Formula	Space group	Case	Functional	Remark	Result
RhAl	Pm-3m	randomly placed W atoms on Rh sites, 11.8 per 100 lattice sites, or 24% of the Rh sites, atoms at rest, averaged over directions	r2SCAN + Kubo-Greenwood on PBEsol geometries	-	residual (zero-temperature) resistivity 153 μΩ·cm; residual resistivity per unit defect concentration 13 μΩ cm per % of sites
Ga-Zn-O in the amorphous phase (Ga:Zn at. ratio 1:5)	-	O atom (bonded to 1 Ga and 3 Zn; 2.44 Å from the defect) at an O vacancy (charge +2; the missing O was bonded to 5 Zn; nearest metals Zn at 2.3 Å, Zn at 2.3 Å, Zn at 2.4 Å, Zn at 2.6 Å and Zn at 2.7 Å)	r2SCAN meta-GGA	not checked against measurements; a learned potential made the glass; includes a lasting rearrangement of the glass; without the cell's charged background, about 0.2 eV higher per unit of positive charge; with the core hole its sign may differ	O 1s binding energy shift in the initial-state approximation, relative to the O mean in the pristine film 0.69 eV; initial-state contribution to the O 1s binding energy shift, referenced to the same atom with no defect present 0.52 eV
the reaction N2H4* → 2 NH2* on Ru(0001) precovered with 1.3 chd per nm²	-	1.59 nm² cell, chd: 1,3-cyclohexadiene	harmonic transition-state theory on optB88-vdW//rev-vdW-DF2	the same calculation in rev-vdW-DF2 missed its lab check on clean surfaces' barriers; the search may have missed a lower arrangement of the layer	log₁₀ of the forward rate constant kf (s⁻¹) at 200 °C 11.7; log₁₀ of the forward rate constant kf (s⁻¹) at 300 °C 11.9; log₁₀ of the forward rate constant kf (s⁻¹) at 400 °C 12.2; log10 of the reverse rate constant in s⁻¹ at 300 °C, per site at unit coverages -4.8
gaseous SnMe3I	-	name: iodotrimethyltin	binary-encounter-Bethe (BEB) theory on Hartree-Fock orbitals with an ωB97M-V threshold	this method missed its lab check	maximum total electron ionization cross section σ_max 18.4 Å²
bare, unpassivated (-111) surface of the monoclinic polymorph of HfO2	-	N atom (bonded to 3 C, and to Hf of the surface) of intact adsorbed NMe3, surface concentration Γ = 0.76 nm⁻²	HSE06 ΔSCF on r2SCAN+rVV10 geometries	its lab check passed, but had no case like this	N 1s core-level binding energy (CLBE, from the surface's pre-adsorption vacuum level, aligned to one measured peak) 405.59 eV
c-boron nitride	-	manganese on the boron site, charge +1, spin 1/2, about D2d symmetry, nucleus: B with 4 N at 1.56 to 1.57 Å, 3.62 Å from the atom with the most spin, mean of 4 alike	HSE06 hybrid DFT	in a test radical the isotropic part was over 25% off the all-electron value	principal ¹¹B hyperfine coupling constant of smallest magnitude -0.42 MHz; ¹¹B principal hyperfine component A2 (intermediate in magnitude) -0.46 MHz; largest-magnitude principal value of the ¹¹B hyperfine tensor 1.31 MHz; core spin-polarisation contribution to the ¹¹B Fermi contact term -0.01 MHz
3C-SiC (F-43m) containing 3.0×10²¹ cm⁻³ of substitutional O_Si (6.25% of the Si sublattice)	-	ordered neutral dopants, lattice constants fixed at pristine r2SCAN values, dopant site symmetry mm2, SOC neglected	TASK on r2SCAN geometries	not checked against measurements	theoretical VBM-referenced mean energy of the in-gap impurity band (IB) for minority spin 1.87 eV; theoretical E_bottom(in-gap impurity band, minority spin) − E_VBM 1.56 eV; theoretical top of the spin-down (minority) in-gap impurity band, referenced to the valence band top 2.06 eV; in-gap impurity band (IB) occupancy for minority spin 0.0 %; O contribution to the minority-spin impurity band in the band gap 9 %; contribution of the atoms neighboring O to the minority-spin in-gap impurity band 46 %
adsorbate-free Ir(111)	-	band of the antisymmetric C-H stretch of CH3 bonded to C (2 modes per cell) at the reacting site after the step Ru(EtCp)2 → C14H17Ru* + H* (Ru(EtCp)2 dissociates at a C-H bond of an ethyl's CH3), cell covering 1.0 square nanometres	GGA-PBEsol	the product may have lower forms	d_avg of the bonds involved in the stretching mode 1.104 Å
short-circuited Pt(110)/HfO2(001)/Pt(110) capacitor with a monoclinic (P21/c) film	-	8 cation monolayers, lattice of the polar phase, twofold axis a pointing along the polar phase's long axis, fcc Pt pseudomorphically strained to the film, abrupt interfaces, one domain	r2SCAN+rVV10	not checked against measurements; the electrode is strained by up to 6.2%; an electrode reconstructed	P⊥ (E = 0, mid-film structure, vs. cubic fluorite) 0.0 μC/cm²; electric displacement field (D) at the film midplane 0.0 μC/cm²; out-of-plane strain at the film centre with respect to bulk constrained to the same in-plane lattice 0.3 %
layer of atomic O on the Si-terminated hexagonal MoSi2(10-11) surface	-	5.6 × 10¹⁴ O atoms/cm²	RPBE on rescaled rev-vdW-DF2 geometries	the same calculation in rev-vdW-DF2 missed its lab check on pure metals	E_ads per O atom vs. gas-phase H2O − H2, negative when exothermic -0.84 eV
cubic lanthanum oxide	Ia-3	zirconium on the lanthanum site, substitutional 8a site bonded to 6 O, mean bond length at the site 2.45 Å, chemical-potential limit that minimises the formation energy, μ_Zr − μ_Zr(elemental) = -0.1 eV, μ_La − μ_La(elemental) = -0.47 eV	r2SCAN with HSE06 band edges	a lower state may be missing; not checked against measurements	E_f(q = +1, EF = E_VBM) -3.50 eV; energy of defect formation with the Fermi level at the gap centre -1.04 eV
a shorted capacitor of polar (Pca21) Hf0.5Zr0.5O2 (001) between Ti-ended TiN(111) electrodes	-	8 cation planes thick, ordered alloy, rock-salt TiN strained to fit the film, abrupt single-domain model, polarization counted from cubic fluorite, with Sc in place of all the outermost cations and 1/2 O removed for each outermost cation at its top interface, polarized away from the top interface	RPBE on r2SCAN+rVV10 geometries	not checked against measurements; the film became distorted at an interface; the reference film became distorted at an interface	top-contact Schottky barrier for electrons minus that of the stoichiometric contact 1.00 eV
theta-alumina	C2/m	complex formed by fluorine on the oxygen site and fluorine on the oxygen site, charge -1, spin 1/2, on the O site with 3 Al at a mean 1.83 Å and the O site with 3 Al at a mean 1.79 Å, about C1 symmetry, nucleus: Al with 2 O at 1.83 to 1.87 Å, 1 F at 1.98 Å and 1 Al at 2.46 Å, with the most spin	r2SCAN on HSE06 geometries	the sign means little, as η is near 1	²⁷Al nuclear quadrupole coupling constant (NQCC) 18.7 MHz
reaction Ti(CH3)Cl3* → Ti(CH2)Cl3* + H* on Al-terminated γ-TiAl(110) precovered with 3.7 CH3CH(CH2)CH3 per nm²	-	1.37 nm² of surface per periodic cell	rev-vdW-DF2	this method missed its lab check on clean surfaces' barriers; the layer rearranges into a higher form than its reference, and a lower one may exist; the barrier may be too high, as the path starts above the reactants' lowest state; the surface itself rearranges; may include a further rebuilding of the surface	transition-state energy relative to the adsorbed reactant 0.52 eV
a single Au adatom on Cu(110)	-	-	RPBE	the same calculation in r2SCAN+rVV10 missed its lab check on barriers	activation energy for adatom hopping along the easiest direction 0.339 eV; hopping diffusion barrier along the second easiest direction 0.785 eV; adatom–surface atom exchange barrier, Eex 0.334 eV
rs-AlN with 8.33 cation% Mg and 8.33 cation% Ge	-	0 GPa, Al40Mg4Ge4N48 quasirandom supercell, single configuration	GGA-PBEsol	the same calculation in r2SCAN+rVV10 missed its lab check	relative energy with respect to the wurtzite phase 223.3 meV per formula unit